First-principles data

Task: estimate the PBE+D3(BJ) result for Sc2Bi2As3Cl3 (space group C2/m).
Answer: mean atomic volume 26.4 Å3/atom

Task: estimate the PET-OMat-S (machine-learned potential) result for C1 Hf1 N2 Ti2 (space group P3m1).
Answer: VRH shear modulus G 163.3 GPa, E$_{VRH}$ 402.9 GPa, elastic constant C$_{11}$ 465.8 GPa, elastic constant C$_{12}$ 141.7 GPa, elastic constant C$_{13}$ 150.6 GPa and elastic constant C$_{33}$ 451.6 GPa